Computed values

At the DFT-HSE06 level, Cu at the Y position in cubic yttrium oxide (charge +1, spin 1/2, on the Y site with 6 O at a mean 2.28 Å, about C1 symmetry, nucleus: Cu with 4 O at 1.86 to 1.91 Å, part of the defect, 3.23 Å from the atom with the most spin) (remark: transition-metal guests' couplings missed their lab check) shows a principal ⁶³Cu hyperfine value (smallest in size) of 2.63 MHz, a principal ⁶³Cu hyperfine value (middle in size) of -5.00 MHz, a principal ⁶³Cu hyperfine value (largest in size) of -9.27 MHz and a core-polarization part of the isotropic ⁶³Cu hyperfine coupling of 0.40 MHz.